Simulation summary

When niobium disulphide (P63/mmc) (at a pressure of 8 GPa) is calculated with PBE+D3(BJ), the near-Fermi-level density of states (DOS, window half-width ≈ 0.2 eV) is 0.831 states/eV per atom.
When BaCaTi2O6 (Pmm2) (on the lattice of BaSrTi2O6) is calculated with PBEsol, the calculated band gap is 2.1 eV.
When Nb2SrPb3O9 (P-3m1) is calculated with BLYP, the electron effective mass is 0.51 m₀.
We ran PBEsol on Al3Cu2 (P-3m1) (ε_biax = -0.8% in the (0001) plane) and found that its volume per atom is 14 Å³ per atom.
We ran LDA on Ti2SiGe (Pmmm) (at 5 GPa) (remark: doubtful) and found that its density of states at the Fermi level is 0.509 states/eV per atom.
We ran PBE on Pb2Na3 (C2/m) (sheared by +4.5% between the [001] and [010] axes) (remark: doubtful) and found that its near-Fermi-level density of states (DOS, window half-width ≈ 0.2 eV) is 0.294 states/eV per atom.
We ran r²SCAN on ordered ZnS0.5Se0.5 (R3m) and found that its calculated lowest direct bandgap is 2.059 eV.
When ordered PbS0.75Se0.25 (R-3m) (uniaxial strain ε = -2.4% along [0001]) is calculated with LDA, the volume per atom is 25 Å³ per atom.
We ran PET-OMat-S (machine-learned potential) on NiCoAl5 (R3m) and found that its G_VRH is 33.82 GPa, its E_VRH is 91.83 GPa, its c11 is 160.6 GPa, its c12 is 82.63 GPa, its c13 is 81.30 GPa and its c33 is 155.2 GPa.
We ran SevenNet-0+D3(BJ) (machine-learned potential) on ordered Ge0.5Si0.5O2 (Immm) and found that its ΔEf is -2.2 eV atom⁻¹.
When Pb2SnTiO6 (P4/mmm) (at 3 GPa) is calculated with PBEsol, the unit-cell parameter a is 5.615 angstrom, the unit-cell parameter c is 3.993 angstrom, the density ρ is 8.931 g cm⁻³, the average nearest-neighbor distance ⟨dNN⟩ is 2.127 angstrom, the shortest Sn nearest-neighbour distance is 1.996 angstrom and the distance from tin to the furthest atom in its first coordination sphere is 2.036 angstrom.
We ran PBE on AlInCu2O4 (P-3m1) (uniaxial strain ∥ [1-100]: +3.6%, transverse dimensions constant) and found that its lowest zone-centre optic mode frequency (negative when imaginary) is 53.96 cm^-1.
When ordered Mg0.5Cd0.5Te (P-4m2) (uniaxial strain ε = -2.4% along [001]) is calculated with PBE+D3(BJ), the volume per atom is 34 Å³ per atom.
We ran GW (G₀W₀@PBE) on MoWSeTe3 (P3m1) (sheared by +2.25% between the [11-20] and [1-100] axes) (remark: doubtful) and found that its calculated band gap is 1.0 eV.
We ran revPBE+D3(BJ) on SnHg2BaO5 (P3m1) (remark: doubtful) and found that its near-Fermi-level density of states (DOS, window half-width ≈ 0.2 eV) is 0.196 states/eV per atom.
When BST 50/50 (I4mm) (sheared by +3% between the [001] and [100] axes) is calculated with SevenNet-0 (machine-learned potential), the τ is 2.168 GPa.